Calculated properties

| crystal | symmetry | case | theory | CBM effective mass [m₀] |
|---|---|---|---|---|
| beta-GaS | No. 194 | uniaxially strained by -0.75% along [112̄0] | r2SCAN+D3(BJ) | 0.45 |
| Pb₃BaO₄ | No. 190 | - | WC | 0.30 |